Simulation summary

r2SCAN+SOC gives Ag substituting for Pt (site 2 of 3) in Ca2Pt4ZnSi3 (P-4m2) (1 in 16) a N(E) within ~0.4 eV of EF of 0.463 states/eV per atom. r²SCAN gives a (110) film of LaYRuCu (about 7 Å thick, with Ni for the outermost Cu) (remark: doubtful) a N(E) within ~0.2 eV of EF of 0.590 states/eV per atom. HSE06+D3(BJ) predicts that V substituting for Hf in HfS3 (P21/m) (1 in 8) (remark: doubtful: it includes the strain energy of another functional's geometry) has a substitution energy of 2.49 eV. LDA gives a Cu dopant on a Nb site (CuNb) (site 2 of 2) in NbIr (Pmma) (sublattice concentration 1/12) a N(E) within ~0.4 eV of EF of 0.786 states/eV per atom. r²SCAN predicts that a Hf dopant on a Ta site (HfTa) in TaW6Mo (P4/mmm) (sublattice concentration 1/4) has a substitution energy of 0.44 eV. optB88-vdW predicts that Y substituting for Nb (7-fold site) in Nb5Se4 (I4/m) (1 in 15) (remark: doubtful: it includes the strain energy of another functional's geometry) has a substitution energy of -1.37 eV. GGA-PBEsol predicts that ZrPdAg(110) (I4mm) (7.4-Å-thick slab) has a surface energy γ of 1.55 J/m^2. HSE06 gives Pt5Au(110) (P4/mmm) (9.9-Å-thick slab) (remark: doubtful) a N(E) within ~0.2 eV of EF of 0.942 states/eV per atom.